We ran r²SCAN on RbCr2OsO6 in P6322 and found that its μ_0M (r2SCAN) is 0.00 T.

When CsCr2OsO6 in P63/mcm is calculated with r²SCAN, the μ_0M (r2SCAN) is 0.00 T.

We ran r²SCAN on Fe₅B₃ in No. 140 and found that its μ_0M (r2SCAN) is 1.86 T.

We ran r²SCAN on FeTe (iron telluride) in No. 194 and found that its μ_0M (r2SCAN) is 0.00 T.

We ran r²SCAN on Co5Al4Si in P4/mmm and found that its μ_0M (r2SCAN) is 0.18 T.

We ran r²SCAN on Hf₄Fe₇Co in No. 189 and found that its μ_0M (r2SCAN) is 0.99 T.

When L10 iron palladium is calculated with r²SCAN, the μ_0M (r2SCAN) is 1.49 T.

We ran r²SCAN on Co₃Ge in No. 123 and found that its μ_0M (r2SCAN) is 1.29 T.